1. antipolar Pbca phase of HfO2 with La and Ta substituted on 6.25% and 6.25% of the cation sites, respectively, ε_xx = ε_yy = 0% referred to the polar phase's (001) plane, this phase's own lowest-energy orientation, one SQS realization, Hf28La2Ta2O64: LDA (remark: not checked against measurements) film energy relative to the polar orthorhombic phase (Pca2_1) film -16.6 meV per formula unit
2. charge-compensated Sr-doped tetragonal Hf0.5Zr0.5O2 (P42/nmc) with Sr on 3.12% of cation sites and vacancies on 1.56% of O sites, ε_xx = ε_yy = -2% referred to the polar phase's (001) plane, this phase's own lowest-energy orientation, one SQS realization, Zr16Hf15SrO63: HSE06 on r2SCAN+rVV10 geometries (remark: the same calculation in r2SCAN+rVV10 missed its lab check) film energy relative to the polar orthorhombic phase (Pca2_1) film 30.6 meV per formula unit
3. tetragonal (P42/nmc) HfO2 with Ti on 12.5% of the cation sites, clamped to the polar phase's (111) plane at -2% biaxial strain, in its own lowest orientation, one quasi-random Hf28Ti4O64 cell: r2SCAN+rVV10 (remark: this method missed its lab check; the tetragonal cell is distorted, and is tetragonal only on average) film energy relative to the polar orthorhombic phase (Pca2_1) film 11.8 meV per formula unit
4. Y-doped antipolar orthorhombic Pbca Hf0.5Zr0.5O2 with 12.5% Y on the cation sites and 3.12% charge-compensating O vacancies on the O sites, ε_xx = ε_yy = -2% referred to the polar phase's (001) plane, this phase's own lowest-energy orientation, one SQS realization, Hf14Zr14Y4O62: r2SCAN+rVV10 (remark: not checked against measurements) film energy relative to the polar orthorhombic phase (Pca2_1) film -33.9 meV per formula unit
5. charge-compensated Er-doped tetragonal HfO2 (P42/nmc) with Er on 6.25% of cation sites and vacancies on 1.56% of O sites, ε_xx = ε_yy = -2% referred to the polar phase's (001) plane, this phase's own lowest-energy orientation, one SQS realization, Hf30Er2O63: HSE06 on r2SCAN+rVV10 geometries (remark: the same calculation in r2SCAN+rVV10 missed its lab check) film energy relative to the polar orthorhombic phase (Pca2_1) film 28.3 meV per formula unit
6. polar orthorhombic (Pca21) ZrO2 with Ce on 12.5% of the cation sites, clamped to the polar phase's (001) plane at 0% biaxial strain, in its own lowest orientation, one quasi-random Zr28Ce4O64 cell: PBEsol (remark: not checked against measurements) film energy relative to the polar orthorhombic phase (Pca2_1) film 0.0 meV per formula unit
7. HfO2:Sc (Pca2₁, 12.5% cation-site substitution, 3.12% of O sites vacant for charge balance), ε_xx = ε_yy = 0% referred to the polar phase's (001) plane, this phase's own lowest-energy orientation, one SQS realization, Hf28Sc4O62: LDA (remark: not checked against measurements) film energy relative to the polar orthorhombic phase (Pca2_1) film 0.0 meV per formula unit
8. HfO2:Sr (Pca2₁, 6.25% cation-site substitution, 3.12% of O sites vacant for charge balance), ε_xx = ε_yy = +2% referred to the polar phase's (111) plane, this phase's own lowest-energy orientation, one SQS realization, Hf30Sr2O62: LDA (remark: not checked against measurements; the polar phase is strongly distorted; the best-oriented polar phase is strongly distorted) film energy relative to the polar orthorhombic phase (Pca2_1) film 0.0 meV per formula unit
9. monoclinic P21/c ZrO2 with 6.25% cation-site La doping and 1.56% of O sites vacant for charge compensation, ε_xx = ε_yy = -3% referred to the polar phase's (111) plane, this phase's own lowest-energy orientation, one SQS realization, Zr30La2O63: r2SCAN+rVV10 (remark: not checked against measurements) film energy relative to the polar orthorhombic phase (Pca2_1) film 25.5 meV per formula unit
10. charge-compensated Ba-doped tetragonal Hf0.5Zr0.5O2 (P42/nmc) with Ba on 3.12% of cation sites and vacancies on 1.56% of O sites, ε_xx = ε_yy = -3% referred to the polar phase's (001) plane, this phase's own lowest-energy orientation, one SQS realization, Zr16Hf15BaO63: HSE06 on r2SCAN+rVV10 geometries (remark: the same calculation in r2SCAN+rVV10 missed its lab check; the tetragonal cell is distorted, and is tetragonal only on average) film energy relative to the polar orthorhombic phase (Pca2_1) film 9.4 meV per formula unit
11. antipolar orthorhombic Pbca HfO2 with a cerium cation fraction of 12.5%, ε_xx = ε_yy = -2% referred to the polar phase's (001) plane, this phase's own lowest-energy orientation, one SQS realization, Hf28Ce4O64: r2SCAN (remark: not checked against measurements) film energy relative to the polar orthorhombic phase (Pca2_1) film -33.3 meV per formula unit
12. tetragonal (P42/nmc) Hf0.5Zr0.5O2 with La on 12.5% of the cation sites and compensating vacancies on 3.12% of the O sites, clamped to the polar phase's (001) plane at +2% biaxial strain, in its own lowest orientation, one quasi-random Hf14Zr14La4O62 cell: LDA (remark: the same calculation in r2SCAN+rVV10 missed its lab check; the polar phase is strongly distorted; the tetragonal cell is distorted, and is tetragonal only on average) film energy relative to the polar orthorhombic phase (Pca2_1) film -9.5 meV per formula unit
13. Be-doped orthorhombic Pbcn HfO2 with 3.12% of cation sites doped and charge-compensating O vacancies on 1.56% of O sites, ε_xx = ε_yy = +2% referred to the polar phase's (111) plane, this phase's own lowest-energy orientation, one SQS realization, Hf31BeO63: r2SCAN (remark: not checked against measurements) film energy relative to the polar orthorhombic phase (Pca2_1) film 16.8 meV per formula unit
14. La-doped antipolar orthorhombic Pbca ZrO2 with 12.5% La on the cation sites and 3.12% charge-compensating O vacancies on the O sites, ε_xx = ε_yy = 0% referred to the polar phase's (001) plane, this phase's own lowest-energy orientation, one SQS realization, Zr28La4O62: PBEsol (remark: not checked against measurements; the polar phase is strongly distorted) film energy relative to the polar orthorhombic phase (Pca2_1) film 3.6 meV per formula unit
15. tetragonal (P42/nmc) ZrO2 with Nd on 6.25% of the cation sites and compensating vacancies on 1.56% of the O sites, clamped to the polar phase's (001) plane at 0% biaxial strain, in its own lowest orientation, one quasi-random Zr30Nd2O63 cell: LDA (remark: the same calculation in r2SCAN+rVV10 missed its lab check) film energy relative to the polar orthorhombic phase (Pca2_1) film -3.9 meV per formula unit
16. monoclinic P21/c Hf0.5Zr0.5O2 with 3.12% cation-site Mg doping and 1.56% of O sites vacant for charge compensation, ε_xx = ε_yy = +3% referred to the polar phase's (001) plane, this phase's own lowest-energy orientation, one SQS realization, Zr16Hf15MgO63: LDA (remark: not checked against measurements) film energy relative to the polar orthorhombic phase (Pca2_1) film -109.1 meV per formula unit
17. antipolar orthorhombic (Pbca) HfO2 with Y on 6.25% of the cation sites and compensating vacancies on 1.56% of the O sites, clamped to the polar phase's (001) plane at +2% biaxial strain, in its own lowest orientation, one quasi-random Hf30Y2O63 cell: r2SCAN (remark: not checked against measurements) film energy relative to the polar orthorhombic phase (Pca2_1) film -18.4 meV per formula unit
18. tetragonal (P42/nmc) HfO2 with Sc on 6.25% of the cation sites and compensating vacancies on 1.56% of the O sites, clamped to the polar phase's (111) plane at 0% biaxial strain, in its own lowest orientation, one quasi-random Hf30Sc2O63 cell: HSE06 on r2SCAN+rVV10 geometries (remark: the same calculation in r2SCAN+rVV10 missed its lab check; the tetragonal cell is distorted, and is tetragonal only on average) film energy relative to the polar orthorhombic phase (Pca2_1) film 43.6 meV per formula unit
19. ZrO2:Ca (Pca2₁, 6.25% cation-site substitution, 3.12% of O sites vacant for charge balance), ε_xx = ε_yy = 0% referred to the polar phase's (111) plane, this phase's own lowest-energy orientation, one SQS realization, Zr30Ca2O62: r2SCAN+rVV10 (remark: not checked against measurements; the polar phase is strongly distorted; the best-oriented polar phase is strongly distorted) film energy relative to the polar orthorhombic phase (Pca2_1) film 0.0 meV per formula unit
20. tetragonal-phase Hf0.5Zr0.5O2 (P42/nmc) with substitutional nitrogen on 3.12% of the anion sublattice and 1.56% of oxygen sites left empty as compensating vacancies, ε_xx = ε_yy = 0% referred to the polar phase's (001) plane, this phase's own lowest-energy orientation, one SQS realization, Hf16Zr16O61N2: r2SCAN+rVV10 (remark: this method missed its lab check) film energy relative to the polar orthorhombic phase (Pca2_1) film 35.0 meV per formula unit
21. tetragonal (P42/nmc) HfO2 with Mg on 6.25% of the cation sites and compensating vacancies on 3.12% of the O sites, clamped to the polar phase's (111) plane at -2% biaxial strain, in its own lowest orientation, one quasi-random Hf30Mg2O62 cell: PBEsol (remark: the same calculation in r2SCAN+rVV10 missed its lab check; the tetragonal cell is distorted, and is tetragonal only on average) film energy relative to the polar orthorhombic phase (Pca2_1) film -3.8 meV per formula unit
22. HfO2:Ba (Pca2₁, 6.25% cation-site substitution, 3.12% of O sites vacant for charge balance), ε_xx = ε_yy = 0% referred to the polar phase's (111) plane, this phase's own lowest-energy orientation, one SQS realization, Hf30Ba2O62: LDA (remark: not checked against measurements) film energy relative to the polar orthorhombic phase (Pca2_1) film 0.0 meV per formula unit
23. Nd-doped orthorhombic Pbcn HfO2 with 6.25% of cation sites doped and charge-compensating O vacancies on 1.56% of O sites, ε_xx = ε_yy = +2% referred to the polar phase's (111) plane, this phase's own lowest-energy orientation, one SQS realization, Hf30Nd2O63: HSE06 on r2SCAN+rVV10 geometries (remark: not checked against measurements) film energy relative to the polar orthorhombic phase (Pca2_1) film 15.4 meV per formula unit
24. monoclinic (P21/c) Hf0.5Zr0.5O2 with Be on 3.12% of the cation sites and compensating vacancies on 1.56% of the O sites, clamped to the polar phase's (001) plane at -2% biaxial strain, in its own lowest orientation, one quasi-random Zr16Hf15BeO63 cell: HSE06 on r2SCAN+rVV10 geometries (remark: not checked against measurements) film energy relative to the polar orthorhombic phase (Pca2_1) film -52.3 meV per formula unit